DFT results

Compound  Space group  Case  Method  Electron work function [eV]
scandium zirconium nitride (ScZr4N4)  C2/m, No. 12  (201) facet  r²SCAN  3.10
Ca3YPt4 intermetallic  I4/mmm, No. 139  (100) facet  r²SCAN  3.06